DFT results

Within LAK on r²SCAN geometries, an O atom (bonded to 1 Ga and 2 Zn; 3.86 Å from the defect) at an O vacancy holding one H (charge +1; as H on metal; the missing O was bonded to 2 Ga and 1 Zn; nearest metals Ga at 1.9 Å, Zn at 2.4 Å, Ga at 2.9 Å, Ga at 3.0 Å and In at 3.5 Å) in InGaZnO₄ in the amorphous phase (remark: such values missed their lab check; a learned potential made the glass) is found to have a quadrupole coupling C_Q of ¹⁷O of 4.94 MHz. Within HSE06 on r²SCAN geometries, an O atom (bonded to 4 Zn; 2.91 Å from the defect) at an O vacancy holding one H (charge -1; as H on metal; the missing O was bonded to 2 In and 2 Zn; nearest metals In at 1.6 Å, In at 1.9 Å, In at 2.5 Å, Zn at 2.5 Å and Zn at 2.8 Å) in amorphous In-Ga-Zn-O (In:Ga:Zn = 5:1:6) (remark: such values missed their lab check; a learned potential made the glass; it may ionize in a larger cell; metals trap two of the electrons, and in HSE06 such forms are almost never as stable as charge +1; includes a lasting rearrangement of the glass) is found to have a quadrupole coupling C_Q of ¹⁷O of -1.27 MHz. Within LAK on r²SCAN geometries, an O atom (bonded to 4 In; 3.29 Å from the defect) at an O vacancy holding one H (charge +1; as H on metal; the missing O was bonded to 2 In and 1 Zn; nearest metals In at 1.9 Å, In at 2.2 Å, Zn at 3.0 Å, Ga at 3.2 Å and In at 3.7 Å) in amorphous In-Ga-Zn-O (In:Ga:Zn = 3:1:1) (remark: such values missed their lab check; a learned potential made the glass; includes a lasting rearrangement of the glass) is found to have a quadrupole coupling C_Q of ¹⁷O of 1.61 MHz. Within LAK on r²SCAN geometries, an O atom (neighbours Ga at 1.90 Å (which has 4 O), Zn at 1.96 Å (4 O), Zn at 2.04 Å (4 O), Zn at 2.05 Å (4 O); 2.46 Å from the defect) at interstitial H (charge -1; as H on metal; nearest metals Ga at 1.6 Å, Zn at 2.0 Å, Zn at 2.8 Å, Zn at 2.9 Å and Zn at 3.1 Å) in amorphous Ga-Zn-O with Ga:Zn = 1:5 (remark: such values missed their lab check; a learned potential made the glass; usually not the lowest form at this charge; includes a lasting rearrangement of the glass; the sign means little, as η is near 1) is found to have a quadrupole coupling C_Q of ¹⁷O of 1.93 MHz and a field-gradient asymmetry η of 0.90. An O atom (bonded to 3 In and 1 Zn; 3.10 Å from the defect) at an O vacancy (charge +2; the missing O was bonded to 2 Ga and 1 Zn; nearest metals Zn at 2.1 Å, Ga at 2.3 Å, Ga at 2.8 Å, Zn at 3.1 Å and In at 3.1 Å) in amorphous In-Ga-Zn-O (In:Ga:Zn = 2:1:2) was studied in LAK on r²SCAN geometries (remark: such values missed their lab check; a learned potential made the glass), where its quadrupole coupling C_Q of ¹⁷O equals 2.99 MHz. An O atom (bonded to 2 In and 1 Ga; 3.43 Å from the defect) at interstitial H (charge -1; as a hydroxyl; nearest metals In at 2.6 Å, Ga at 2.8 Å, Ga at 2.8 Å, In at 2.9 Å and Ga at 3.0 Å) in amorphous In-Ga-O with In:Ga = 3:1 was studied in DFT-r2SCAN (remark: such values missed their lab check; a learned potential made the glass; it may ionize in a larger cell; metals trap two of the electrons, and in HSE06 such forms are almost never as stable as charge +1; the sign means little, as η is near 1), where its quadrupole coupling C_Q of ¹⁷O equals 4.05 MHz and its field-gradient asymmetry η equals 0.91. Within LAK on r²SCAN geometries, an O atom (bonded to 1 In and 2 Ga; to 2 In and 2 Ga without the defect; 3.22 Å from the defect) at an O vacancy (charge 0; the missing O was bonded to 1 In and 2 Ga; nearest metals Ga at 1.6 Å, In at 2.2 Å, Ga at 3.1 Å, Ga at 3.7 Å and In at 3.8 Å) in amorphous In-Ga-O with In:Ga = 1:1 (remark: such values missed their lab check; a learned potential made the glass) is found to have a quadrupole coupling C_Q of ¹⁷O of 4.09 MHz. An O atom (bonded to 1 In and 3 Zn; 2.40 Å from the defect) at interstitial H (charge -1; as a hydroxyl; nearest metals Zn at 2.3 Å, Zn at 2.5 Å, Zn at 2.6 Å, In at 2.9 Å and Zn at 2.9 Å) in amorphous In-Ga-Zn-O (In:Ga:Zn = 1:1:2) was studied in LAK on r²SCAN geometries (remark: such values missed their lab check; a learned potential made the glass; it may ionize in a larger cell; metals trap two of the electrons, and in HSE06 such forms are almost never as stable as charge +1; includes a lasting rearrangement of the glass), where its quadrupole coupling C_Q of ¹⁷O equals 1.46 MHz.